Simulation summary

Task: estimate the GGA-PBEsol result for a W dopant on an Al site (WAl) (next to 8 Al and 4 Ti) in Al2Ti in I41/amd (1 in 16).
Answer: energy of substitution 1.02 eV

Q: What does LDA give for a (1 1 0) slab of ZnHgSe2 in I-42d (10.4 Å film)?
A: The conduction band minimum below the vacuum level is 4.88 eV.

Q: What does SOGGA give for a Pd dopant on a Mo site (PdMo) in γ-MoC in P-6m2 (1 in 18)?
A: The energy of substitution is 3.31 eV.

Task: estimate the PET-OMat-S (machine-learned potential) result for a (0 1 0) slab of Al7Co2Fe2 in C2/m (7.4 Å film).
Answer: surface energy per unit area 1.97 J m⁻²

Task: estimate the GGA-PBEsol result for Al10NiCuTi2 in Pm.
Answer: electronic DOS in a window of about ±0.4 eV centered on the Fermi energy 0.592 states/eV per atom and TiCuAl5–TiNiAl5 mixing energy (R3m endmembers as reference) 1.964 meV/atom

Q: What does MACE-MPA-0 (machine-learned potential) give for Ba5Se3STe in Imm2?
A: The S-wave velocity of the polycrystalline material is 2.171 km/s and the elastic Debye temperature θD is 213.9 K.

Q: What does GGA-PBEsol give for a (1 0 0) slab of Zn6Au2Pd in C2/m (8.3 Å film)?
A: The work function φ is 4.32 eV.

Task: estimate the HSE06 result for a (0 0 1) slab of Ta5Ti in P21/m (16.0 Å film).
Answer: electronic DOS in a window of about ±0.2 eV centered on the Fermi energy 1.088 states/eV per atom

Q: What does rev-vdW-DF2 give for a (10-10) slab of AlAg2Y3 in P-3m1 (8.7 Å film)?
A: The theoretical E_gap is 0.00 eV.

Q: What does GGA-PBEsol give for a Li dopant on a Ga site (LiGa) (4-fold site) in Ga3AgCa2Ge4 in C222 (1 in 9)?
A: The electronic DOS in a window of about ±0.4 eV centered on the Fermi energy is 0.303 states/eV per atom.

Task: estimate the HISS result for a (1 0 0) slab of AlB5N6 in C2 (11.9 Å film).
Answer: theoretical E_gap 4.27 eV

Q: What does AM05 give for a neutral missing N atom (VN) (next to 2 Al and 2 In) in AlIn3N4 in Amm2 (32-atom cell, from the pure elements) (remark: doubtful: it includes the strain energy of another functional's geometry)?
A: The energy of formation is 2.80 eV.

Task: estimate the r²SCAN result for Hf substituting for Y in YVO4 in Cmcm (1 in 6).
Answer: a-axis length 5.797 angstrom, b-axis length 8.581 angstrom, unit-cell edge length c 7.047 angstrom, average bond length at the dopant site (6 nearest neighbors) 2.095 angstrom and relative change in mean atomic volume -2.037 %

Task: estimate the HSE06 result for a (10-11) film of HfRb2Cl6 (about 12 Å thick ({111} on the underlying cubic axes), with K for the outermost Rb) (remark: doubtful: the cells may differ in a second way, such as a distortion that only some of them made, so their differences needn't come from the stated change).
Answer: theoretical minimum direct band gap 5.710 eV

Q: What does GGA-PBEsol give for the (11-20) surface of Ti4InSnC2 in P-6m2 (6.2 Å film)?
A: The electronic DOS in a window of about ±0.2 eV centered on the Fermi energy is 0.826 states/eV per atom.

Q: What does r²SCAN+D3(BJ)-ATM give for a (0 0 1) slab of IrBaGe in P213 (6.7 Å film)?
A: The electronic DOS in a window of about ±0.2 eV centered on the Fermi energy is 0.422 states/eV per atom.